Ru(CH$_{2}$CHCHCH$_{2}$)(CO)$_{3}$* → Ru(CH$_{2}$CHCHCH$_{2}$)(CO)$_{2}$* + CO* on NH-precovered Ru(0001) (7.5 NH/nm²), in-plane cell area 1.59 nm² / rev-vdW-DF2 (remark: the layer has a lower arrangement that the search missed) / Ru-O distance in the transition state (breaking bond): 2.72 Å / magnitude of the transition state's imaginary frequency (rigid slab): 121 cm-1 / net Bader charge on the adsorbate in the transition state: -1.08 e / zero-point correction to the forward barrier: -0.01 eV